Computed values

| compound | space group | system | functional | remark | surface energy σ [J/m2] |
|---|---|---|---|---|---|
| orthorhombic cadmium monoantimonide(0 0 1) | Pbca, no. 61 | d_slab = 13.1 Å | DFT (LDA) | doubtful: it includes the strain energy of another functional's geometry | 0.4 |
| Hg2SSe | P3m1 | (11-20) surface, 6.4 Å film | PW91 | doubtful: it includes the strain energy of another functional's geometry | 0.1 |
| orthorhombic W2MoSi6 (tungsten molybdenum silicide) | Fmmm, no. 69 | (0 0 1)-oriented surface, d_slab = 13.6 Å | DFT-PBE | doubtful: it includes the strain energy of another functional's geometry | 2.3 |
| alpha-cristobalite-like carbon dioxide(1 0 0) | - | d_slab = 4.0 Å | DFT-r2SCAN | - | -0.8 |
| FeSi-type RuSi | P213 | (001) surface, 9.4 Å film | DFT-PBE | - | 2.2 |
| rock-salt cadmium monosulfide(0 0 1) | Fm-3m, no. 225 | d_slab = 10.8 Å | DFT-PBEsol | - | 0.4 |
| tetragonal niobium monoarsenide(1 0 0) | I41md, no. 109 | d_slab = 5.2 Å | PET-OMat-S (machine-learned potential) | - | 2.2 |
| beta-AlGaO3(1 0 0) | - | d_slab = 11.5 Å | DFT (LDA) | - | 0.9 |
| orthorhombic ordered Zr0.5Ti0.5N(1 0 0) | Pmmn, no. 59 | d_slab = 6.2 Å | revPBE | doubtful: it includes the strain energy of another functional's geometry | 2.3 |
| cubic PdAsSe(1 1 0) | P213, no. 198 | d_slab = 4.3 Å | DFT-r2SCAN | - | 0.7 |
| Zr3CN | R-3 | (0001) surface, 10.5 Å film | PET-OMat-S (machine-learned potential) | - | 2.6 |
| trigonal PbSbAsO6(11-20) | P312, no. 149 | d_slab = 7.8 Å | DFT-r2SCAN | doubtful: it includes the strain energy of another functional's geometry | 1.0 |